DFT results

When the SnTa2O6 (1 1 0) surface (C2/m, #12) (film 10.6 angstroms in thickness) is calculated with DFT (PBEsol) (remark: doubtful: the cells may differ in a second way, such as a distortion that only some of them made, so their differences needn't come from the stated change), the surface formation energy is 0.59 J/m².